DFT results

layered hexagonal (held flat) Al0.67Sc0.33N with B on 4.17% of the cation sites, stress-free, one quasi-random Al30Sc16B2N48 cell; PBEsol (remark: the same calculation in HSE06 missed its lab check); calculated band gap (counting any defect levels) 1.6 eV
3C-silicon carbide, aluminum dopant on a silicon site, charge state -1, free-carrier scattering neglected, defect concentration 1 × 10²⁰ cm⁻³, T = 300 K, RTA; PBEsol (partly with r2SCAN force constants) + T-matrix and Boltzmann transport (remark: the same calculation in r2SCAN missed its lab check on dopants that give free carriers; the defect's scattering is probably a little low); phonon frequency (below which 50% of the heat is carried) 4.8 THz; phonon mean free path (below which 50% of the heat is carried) 730 nm